Within rVV10, BNH2 (space group P43212) is found to have a directionally averaged hole effective mass (harmonic mean) of 4.699 m₀. Within SOGGA, Al1 K1 Te2 (space group P4₂/m) (+1.5% biaxial strain in the (001) plane) is found to have a directionally averaged hole effective mass (harmonic mean) of 0.855 m₀, an energy relative to the unstrained structure of 0.692 meV per atom and a mean in-plane normal stress in the tension-positive convention of 0.170 GPa. Fe2 O6 Sr1 (space group P6₃/mcm) was studied in DFT (r2SCAN) (remark: not the ground state), where its directionally averaged hole effective mass (harmonic mean) equals 1.455 m₀, its polycrystalline shear modulus in the Voigt-Reuss-Hill approximation equals 48.33 GPa, its Hill-averaged Young's modulus equals 127.1 GPa, its elastic tensor component C11 equals 216.2 GPa, its elastic tensor component C12 equals 105.3 GPa and its elastic tensor component C13 equals 69.49 GPa. Within MGGAC, scheelite-type zirconium silicate is found to have a directionally averaged hole effective mass (harmonic mean) of 1.590 m₀.